First-principles data

| Crystal | Symmetry | System | Functional | Remark | Result |
|---|---|---|---|---|---|
| the reaction AlI* → Al* + I* on Al/Rh-terminated RhAl(110) precovered with 8.9 O per nm² | - | 1.01 nm² cell | harmonic transition-state theory on optB88-vdW//rev-vdW-DF2 | the same calculation in rev-vdW-DF2 missed its lab check on clean surfaces' barriers; the surface itself rearranges; may include a further rebuilding of the surface | log10 of the forward rate constant in s⁻¹ (200 °C) 3.1; log10 of the forward rate constant in s⁻¹ (300 °C) 4.7; log10 of the forward rate constant in s⁻¹ (400 °C) 5.8; log10 of the backward rate constant in s⁻¹ (300 °C, per site at unit coverages) 6.1 |
| amorphous Ga-Zn-O with Ga:Zn = 5:1 | - | Ga atom (bonded to 5 O; 3.38 Å from the defect) at an O vacancy with one H 2.9 Å away (charge -1; as H on metal; the missing O was bonded to 3 Ga; the metals nearest to the vacant site are Ga at 1.6 Å, Ga at 1.6 Å, Ga at 2.1 Å, Ga at 3.4 Å and Ga at 3.4 Å) | HSE06 on r²SCAN geometries | such values missed their lab check; a learned potential made the glass; metals trap two of the electrons | quadrupole coupling C_Q of ⁷¹Ga 3.6 MHz |
| Si$_2$H$_6$* → SiH$_3$SiH$_2$* + H* on Rh(111) precovered with 11.9 F/nm² | - | 1.01 nm² surface supercell | rev-vdW-DF2 | this method missed its lab check on clean surfaces' barriers; the saddle has no imaginary mode on a rigid slab; a reactant or product has no intact minimum | energy of the transition state relative to the gas-phase reactant -0.88 eV |
| gaseous TaOCl3 | - | name: trichlorooxotantalum | G0W0@ωB97X-D3(BJ)//ωB97X-D3(BJ) | not checked against measurements | binding energy of occupied level 7 (counted from the highest, with levels of like energy grouped) 14.3 eV; binding energy of occupied level 8 (counted from the highest, with levels of like energy grouped) 14.7 eV; binding energy of occupied level 9 (counted from the highest, with levels of like energy grouped) 25.4 eV; binding energy of occupied level 10 (counted from the highest, with levels of like energy grouped) 28.2 eV |
| Ge_Cu substitution at the CSL Σ5 (310)[001] symmetric tilt boundary in θ CuAl$_2$ | - | 1 solute atom per 0.91 nm² | r2SCAN | not checked against measurements | segregation energy from a substitutional site in bulk CuAl2 (negative if bound) (most stable site) -0.11 eV |
| Al_3/β-Si$_3$N$_4$(10$\bar{1}$0) with surface NH$_2$ and NH densities of 4.5 and 4.5 nm⁻², respectively | - | lowest-energy geometry found, no chemical reaction with the support | r²SCAN+rVV10 | this method missed its lab check; the flat form isn't level | energy per atom relative to the bulk metal 1.48 eV; binding energy per atom against free atoms (positive if bound) 2.26 eV |
| wurtzite AlN | P63mc | Be on Al's site next to Zr on Al's site, charge +1, C1 symmetry | HSE06 at r²SCAN's lattice | - | mean distance from Be to 3 N neighbours (for the defect's Be) 1.704 Å |
| O diffusion away from the bulk at the Sc-terminated ScSi(010) surface | - | axis convention c < a < b, Γ_O = 5.2 nm⁻² (3 atoms per cell), only the most weakly bound adatom moves, most stable site 2.15–4.3 Å deep → most stable site 0–2.15 Å deep | r²SCAN+rVV10 on rescaled rev-vdW-DF2 geometries | not checked against measurements; metastable, as a structure with a displaced host atom lies lower; the saddle leads to a state with a displaced host atom | overall barrier (without zero-point energy) 0.83 eV |
| cleavage of Si$_3$H$_8$* into SiH$_3$SiH$_2$SiH$_2$* + H* on a NbSi$_2$(10$\bar{1}$2) slab terminated by Si and pre-covered by 3.9 N(CH$_3$)$_2$ per nm² | - | 1.53 nm² surface supercell | harmonic transition-state theory on rev-vdW-DF2 | this method missed its lab check on clean surfaces' barriers; the surface itself rearranges; the layer rearranges into a higher form than its reference, and a lower one may exist; any barrier to entering the layer is left out | log10 of the reaction probability per collision from the gas (300 °C, if the layer doesn't block it) -2.6 |
| pentatitanium trisilicide (Ti$_5$Si$_3$) | P6$_3$/mcm, no. 193 | diffusion of interstitial cadmium | r2SCAN | a structure wasn't relaxed in its final electronic state | magnetic moment of Cd (at the transition state) 0 μB; relaxation volume (at the transition state) 22.9 Å³; shortest Cd-Ti distance (at the transition state) 2.36 Å; shortest Cd-Si distance (at the transition state) 2.89 Å |
| bare p(2x2) Ge(100) slab with buckled Ge–Ge dimers | - | band of the symmetric N-C stretch of CH3 bonded to N (one mode per cell) at the reacting site after the step SiMe3(NMe2) → SiMe3* + NMe2*, 1.3 nm² supercell | PBEsol | not checked against measurements; the product may have lower forms | infrared intensity (per cell, field normal to the surface) 12 km/mol |
| amorphous In-Ga-O with In:Ga = 2:1 | - | O atom (bonded to 1 In and 2 Ga; to 2 In and 2 Ga without the defect; 2.00 Å from the defect) at interstitial H (charge +1; as a hydroxyl; nearest metals In at 2.5 Å, Ga at 2.6 Å, In at 2.6 Å, Ga at 2.8 Å and In at 2.8 Å) | LAK on r²SCAN geometries | such values missed their lab check; a learned potential made the glass | quadrupole coupling C_Q of ¹⁷O 3.21 MHz |
| amorphous In-Ga-Zn-O (In:Ga:Zn = 1:3:2) | - | O atom (bonded to 1 In, 1 Ga and 1 Zn; 2.96 Å from the defect) at an O vacancy (charge 0; the missing O was bonded to 1 In and 2 Zn; nearest metals Zn at 1.8 Å, In at 1.8 Å, Zn at 1.8 Å, In at 3.4 Å and In at 3.4 Å) | HSE06 on r²SCAN geometries | such values missed their lab check; a learned potential made the glass | quadrupole coupling C_Q of ¹⁷O 4.75 MHz |
| deprotonation of [Ni(CH$_2$N$_5$)$_2$(H$_2$O)$_4$] to [Ni(CH$_2$N$_5$)$_2$(OH)(H$_2$O)$_3$]⁻ and H⁺ in aqueous solution | - | ligand, in any protonation state: 5-aminotetrazolate | ωB97M-V/SMD//B3LYP-D4 with no outer waters and a literature proton hydration energy | this method missed its lab check; the method's mean absolute error on like measurements is 4.1 log units; a species may have a lower form | pKa at 25 °C 13.5; standard Gibbs energy of reaction at 25 °C 77.2 kJ/mol |
| rocksalt magnesia | - | aluminum–scandium complex (Al$_{Mg}$–Sc$_{Mg}$), charge +1, spin 1/2, about C2v symmetry, nucleus: O with 6 Mg at 2.08 to 2.13 Å, 3.62 Å from the atom with the most spin, mean of 4 alike | HSE06 | - | net p spin on the atom (in its PAW sphere) 0.001 electrons |
| bare Cu(100) | - | ordered monolayer of the carboxylic acid C12H22O2 (R-COOH → RCOO* + ½ H2, R = undec-10-enyl), 5.26 molecules per nm², 2 per cell | r²SCAN+rVV10 on rev-vdW-DF2 geometries | not checked against measurements | reaction energy per molecule (from the uncoated surface and the gas, negative if favourable) -2.07 eV; work function of the uncoated surface 4.66 eV |
| cubic zirconium mononitride | - | zirconium-site phosphorus | r2SCAN | not checked against measurements | lowest principal value of the elastic dipole (positive if it expands the crystal) -2.0 eV; middle principal value of the elastic dipole (positive if it expands the crystal) -2.0 eV; highest principal value of the elastic dipole (positive if it expands the crystal) 2.5 eV |
| gas-phase dissociative ionization e⁻ + Sc(NMe2)2(OH) → Sc(NMe2)2 + OH⁺ + 2 e⁻ | - | - | ωB97M-V//ωB97X-D3(BJ) | not checked against measurements | thermochemical threshold energy at 0 K 18.58 eV |
| a Ga vacancy near the interface of HfO2 on GaAs(110) | - | 3.3 Å into the GaAs from interface 2, the lower (110) face of GaAs against HfO2, at a site bonded to 4 As | r2SCAN | one site in one model; a metastable level in HSE06; the defect moves or rebonds away from this site; includes a wider rearrangement of the stack; not converged with the cell's size; the same calculation in HSE06 missed its lab check | transition level above valence band of GaAs (+3/+2) 0.14 eV |
| bare RuAl(110) | - | ordered monolayer of the thiol C2H6S (R-SH → RS* + ½ H2, R = ethyl), 3.19 molecules per nm², 2 per cell | rev-vdW-DF2 | this kind of calculation missed its lab check; r2SCAN+rVV10's magnetism here may be an artefact | monolayer thickness (from the uncoated surface's top atom to the molecules', not counting H) 4.1 Å |
| bare InP(110) | - | Si atom (bonded to N and 3 C) of intact adsorbed SiMe3(NMe2), coverage 0.68 per nm² | PBEsol ΔSCF on r²SCAN+rVV10 geometries | not checked against measurements | core-level Si 2p3/2 binding-energy shift (relative to Si bonded to N and 3 C in gaseous SiMe3(NMe2)) 0.17 eV |
| polar orthorhombic (Pca21) HfO2 with Y on 12.5% of the cation sites and Mo on 6.25% of the cation sites | - | stress-free, one quasi-random Hf26Y4Mo2O64 cell | r²SCAN+rVV10 | - | effective coordination number of O 3.2; mean bond length of O 2.114 Å |
| the reaction SiF2CH3* → CH3* + SiF2* on Si-terminated ZrSi2(021) (axes c < a < b) | - | - | harmonic transition-state theory on optB88-vdW//rev-vdW-DF2 | the same calculation in rev-vdW-DF2 missed its lab check on barriers | log10 of the forward rate constant in s⁻¹ (200 °C) -4.8; log10 of the forward rate constant in s⁻¹ (300 °C) -1.7; log10 of the forward rate constant in s⁻¹ (400 °C) 0.4; log10 of the backward rate constant in s⁻¹ (300 °C, per site at unit coverages) -2.5 |
| an extra Ni atom in amorphous sp²-bonded BN | - | mean over cells' lowest sites | PBEsol on r²SCAN geometries | not checked against measurements; the glass is a bond-switching model | transition level above valence band (+1/0) 0.48 eV |